formula & space group & functional & result \\
\hline
In$_{5}$Cu$_{2}$Zr$_{4}$ & P2/m, monoclinic & r²SCAN & number of electrons in occupied 5p states per In atom 2.2; band center ε_5p − E$_{F}$ of occupied In states -2.79 eV \\
Na2SrNpTe4 & P2/m & r2SCAN+rVV10 & number of electrons in occupied 6d states per Np atom 2.3; number of electrons in occupied 5f states per Np atom 4.0; occupied Np 5f band centre relative to the VBM -1.15 eV; number of electrons in occupied 5s states per Te atom 1.7; occupied Te 5s band centre relative to the VBM -10.00 eV; number of electrons in occupied 5p states per Te atom 4.8 \\
Cs4(HSeO4)(HSO4)3 & P1 & r²SCAN & number of electrons in occupied 3p states per S atom 1.3; occupied S 3p band centre relative to the VBM -5.89 eV; number of electrons in occupied 2p states per O atom 4.9; occupied O 2p band centre relative to the VBM -2.64 eV \\
ReK$_{2}$Rb$_{2}$CsO$_{6}$ & C2/m, monoclinic & r²SCAN & number of electrons in occupied 5d states per Re atom 3.8; occupied Re 5d band centre relative to the VBM -4.17 eV; number of electrons in occupied 2p states per O atom 5.0; occupied O 2p band centre relative to the VBM -1.59 eV \\
GaMo$_{2}$B & P6$_{3}$/mmc, hexagonal & r²SCAN & number of electrons in occupied 4d states per Mo atom 5.2; band center ε_4d − E$_{F}$ of occupied Mo states -3.05 eV; number of electrons in occupied 4s states per Ga atom 1.1; band center ε_4s − E$_{F}$ of occupied Ga states -6.63 eV; number of electrons in occupied 4p states per Ga atom 2.0; band center ε_4p − E$_{F}$ of occupied Ga states -3.25 eV \\
Ni$_{2}$SrS$_{3}$ & P4$_{1}$2$_{1}$2, tetragonal & r²SCAN & number of electrons in occupied 3d states per Ni atom 8.7; occupied Ni 3d band centre relative to the VBM -1.60 eV; number of electrons in occupied 3p states per S atom 4.8; occupied S 3p band centre relative to the VBM -3.57 eV \\
InRbCs$_{2}$F$_{6}$ & Fm$\bar{3}$m, cubic & r²SCAN & number of electrons in occupied 5p states per In atom 0.6; occupied In 5p band centre relative to the VBM -2.01 eV; number of electrons in occupied 2p states per F atom 5.7; occupied F 2p band centre relative to the VBM -0.80 eV \\
HfCrAgS$_{4}$ & P2/m, monoclinic & r²SCAN & number of electrons in occupied 4d states per Ag atom 9.8; occupied Ag 4d band centre relative to the VBM -3.27 eV; number of electrons in occupied 3d states per Cr atom 4.7; occupied Cr 3d band centre relative to the VBM -2.33 eV; number of electrons in occupied 5d states per Hf atom 2.6; number of electrons in occupied 3p states per S atom 4.7 \\
InNaRb$_{2}$P$_{2}$ & Ibam, orthorhombic & r2SCAN+rVV10 & number of electrons in occupied 4p states per Rb atom 6.0; occupied Rb 4p band centre relative to the VBM -11.88 eV; number of electrons in occupied 5s states per In atom 1.0; occupied In 5s band centre relative to the VBM -5.54 eV; number of electrons in occupied 5p states per In atom 1.8; number of electrons in occupied 3p states per P atom 4.4 \\
Na$_{2}$TiP$_{2}$O$_{8}$ & P$\bar{3}$, trigonal & r²SCAN & number of electrons in occupied 3d states per Ti atom 1.9; occupied Ti 3d band centre relative to the VBM -3.71 eV; number of electrons in occupied 3p states per P atom 1.0; occupied P 3p band centre relative to the VBM -4.79 eV; number of electrons in occupied 2p states per O atom 5.0; occupied O 2p band centre relative to the VBM -2.51 eV \\
Sr$_2$MnCrO$_6$ & No. 225 & r2SCAN+U & number of electrons in occupied 3d states per Mn atom 4.8; band center ε_3d − E$_{F}$ of occupied Mn states -4.60 eV; number of electrons in occupied 3d states per Cr atom 4.0; band center ε_3d − E$_{F}$ of occupied Cr states -3.42 eV; number of electrons in occupied 2p states per O atom 5.1; band center ε_2p − E$_{F}$ of occupied O states -2.98 eV \\
Zn$_{6}$Cu$_{2}$Pt & P$\bar{3}$m1, trigonal & r²SCAN & number of electrons in occupied 5d states per Pt atom 9.4; band center ε_5d − E$_{F}$ of occupied Pt states -3.69 eV; number of electrons in occupied 3d states per Cu atom 9.8; band center ε_3d − E$_{F}$ of occupied Cu states -3.32 eV; number of electrons in occupied 3d states per Zn atom 10; band center ε_3d − E$_{F}$ of occupied Zn states -7.89 eV \\
C$_{16}$H$_{17}$NO$_{5}$S & P$\bar{1}$, triclinic & r2SCAN+rVV10 & number of electrons in occupied 2p states per C atom 2.7; occupied C 2p band centre relative to the VBM -4.64 eV; number of electrons in occupied 1s states per H atom 0.7; occupied H 1s band centre relative to the VBM -4.86 eV; number of electrons in occupied 2p states per O atom 4.5; occupied O 2p band centre relative to the VBM -3.78 eV \\
C10H16Cu2I2NP & P-1 & r2SCAN+rVV10 & number of electrons in occupied 2p states per C atom 2.9; occupied C 2p band centre relative to the VBM -5.86 eV; number of electrons in occupied 3p states per P atom 2.7; occupied P 3p band centre relative to the VBM -4.48 eV; number of electrons in occupied 5p states per I atom 5.5; occupied I 5p band centre relative to the VBM -2.41 eV \\
PaTlRb$_{2}$Te$_{4}$ & P2/m, monoclinic & r2SCAN+rVV10 & number of electrons in occupied 4p states per Rb atom 6.0; occupied Rb 4p band centre relative to the VBM -11.51 eV; number of electrons in occupied 6s states per Tl atom 1.9; occupied Tl 6s band centre relative to the VBM -4.38 eV; number of electrons in occupied 6p states per Tl atom 1.2; number of electrons in occupied 6d states per Pa atom 2.8 \\
PuBi$_{2}$Cs$_{2}$S$_{6}$ & C2/m, monoclinic & r2SCAN+rVV10 & number of electrons in occupied 5f states per Pu atom 5.0; occupied Pu 5f band centre relative to the VBM -1.26 eV; number of electrons in occupied 3p states per S atom 4.7; occupied S 3p band centre relative to the VBM -1.97 eV \\